Computed values

* InGa3Al2N6 (R3, #146), +1.5% equibiaxial strain in (0001): HSE06@PBE calculated band gap 3.0 eV
* InGaPAs (Cm): HSE06 hybrid DFT calculated band gap 1.2 eV
* Ca2OsH6 (Fm-3m, #225), +2% equibiaxial strain in (110): GW (G0W0 from PBE) calculated band gap 4.2 eV
* indium antimonide (P4/nmm, #129), lattice fixed to that of InBi: r2SCAN+rVV10 calculated band gap 0.0 eV; vs lab value: unstrained InSb (ZnS type, F-43m): band gap 0.17 eV (298 K)